Calculations on a 2D sheet of MoTe₂ (double layer, 180° relative rotation, Te facing a hollow of the other layer) with DFT-LDA yield an ionization energy of 5.16 eV.

With PET-MAD-S 1.6 (machine-learned potential), we obtain for vacancy-ordered double perovskite Cs₂SnBr₆ a volume of 36.4 Å³ per atom.

Calculations on trigonal PtSeTe (P3m1) with rSCAN yield a density of states within about 0.4 eV of the Fermi level of 0.293 states/eV per atom.

With r2SCAN meta-GGA, we obtain for rhombohedral BiScO₃ (R3m) a hole mass (harmonic mean over directions) of 1.652 m_e.

Calculations on tetragonal Ba₂CuO₂Te (P4/mmm) with GGA-PBE yield a density of states within about 0.4 eV of the Fermi level of 0.314 states/eV per atom.

Calculations on tetragonal Hf₂ZrTiO₈ (P4̄m2) (periodic 1/1 multilayer) with GGA-PBEsol yield a volume of 10.6 Å³ per atom.

With PBE+D3(BJ), we obtain for a 2D sheet of Al₂PbGeI₂ (parallel bilayer, I-on-Pb stacking) a lattice constant a of 4.000 Å, a mean distance to the nearest neighbour of 2.828 Å, a height between the outermost atoms of 20.66 Å and a spacing of the two layers' centres of 12.02 Å.

Calculations on Sn4S3Se4Te (P3m1) with r2SCAN+D3(BJ) yield a formation energy of -0.42 eV per atom.

With rev-vdW-DF2, we obtain for a sheet of GeBiSbTe4 a formation energy of -0.09 eV per atom.

With GGA-PBEsol, we obtain for HfZrCN (C2/m) (1 + 1 superlattice) (remark: doubtful: it includes the strain energy of another functional's geometry) a formation energy of -1.53 eV per atom.

With PET-OMat-S (machine-learned potential), we obtain for orthorhombic In₄Ga₂Sb₃As₃ (Pmn2₁) (periodic 2/2 multilayer) a shear modulus (Hill average) of 23.95 GPa, a Young's modulus (Hill average) of 60.87 GPa, a Poisson's ratio (Hill average) of 0.271, a Vickers hardness (empirical estimate) of 3.616 GPa, a longitudinal speed of sound in a polycrystal of 3.780 km/s and a transverse speed of sound in a polycrystal of 2.118 km/s.

Calculations on Al2PAs (R3m) with GGA-PBEsol yield a formation energy of -0.50 eV per atom.

With GGA-PBEsol, we obtain for orthorhombic CdZnSeS (Pmm2) (periodic 1/1 multilayer) a hole mass (harmonic mean over directions) of 0.251 m_e.

With DFT-LDA, we obtain for a 2D sheet of TaSe₂ (double layer, 180° relative rotation, Se facing a hollow of the other layer) a density of states within about 0.2 eV of the Fermi level of 0.792 states/eV per atom.

Calculations on Cs4LiAgBi2 (C2/m) (1 + 1 superlattice) with GGA-PBE yield an electron effective mass of 0.18 electron masses.

Calculations on trigonal Zn₂SeTe (P3m1) with GGA-PBEsol yield a volume of 25.1 Å³ per atom.